Computed values

Cu2ZnSiS4 [Pmn21], +4.5% uniaxial strain along [010] by GGA-PBEsol -> calculated energy band gap 1.32 eV; vs measured: unstrained Cu2ZnSiS4 (wurtz-stannite, Pmn21): band gap 2.97 eV (300 K, indirect)
CaIn₄Pd [Cmcm, No. 63] by BEEF-vdW -> calculated energy band gap 0.00 eV